With r2SCAN, we obtain for PdSi (Pnma) (MnP-type structure, axes b < a < c, in shear on (001) along [010], other stresses relaxed) (remark: the structure may change to another form before the highest stress) a length of the most stretched Pd–Pd bond at 11.4% shear strain of 3.162 Å, a length of the most stretched Pd–Pd bond at 12.2% shear strain of 3.210 Å and a length of the most stretched Pd–Pd bond at 14% shear strain of 3.289 Å.